Simulation summary

- PbCd2SnTe4 in Pmmm: SevenNet-l3i5 (machine-learned potential) lowest q = 0 optical phonon frequency ν_opt (minus sign if imaginary) -35.01 cm⁻¹
- wurtzite magnesium selenide in P63mc: PET-MAD-S 1.6 (machine-learned potential) volume 26.4 Å³ per atom
- Mo3Fe2 in P4/mmm: r2SCAN density of states N(E) averaged over approximately E_F ± 0.2 eV 0.717 states/eV per atom, spin polarization around the Fermi energy 22.92 %, maximum atom-resolved spin moment 2.611 μ_B
- SrPdSb2O6 in R3: LDA calculated band gap 0.61 eV
- Mg4ZnTe5 in R3m: r2SCAN volume 32.7 Å³ per atom
- La6As2SbBi3 in C2/m: PBEsol density of states N(E) averaged over approximately E_F ± 0.4 eV 0.237 states/eV per atom
- AlB4N3As2 in R3m: PBEsol formation energy from the elements -0.26 eV/atom
- Eu4Sb2O in I4/mmm: PBEsol+SOC net magnetization 3.97 Bohr magnetons per atom
- Bi6O8S in R-3, under 2.5 GPa: SevenNet-l3i5 (machine-learned potential) volume 17.3 Å³ per atom
- NbV4Pd5 in P4/mmm: PET-OMat-S (machine-learned potential) volume 14.7 Å³ per atom
- NaBaAgHfS4 in P-42c: r2SCAN volume 25.8 Å³ per atom
- TiMoHfO9 in P4mm: HISS (remark: doubtful: the cell isn't fully relaxed) calculated band gap 0.00 eV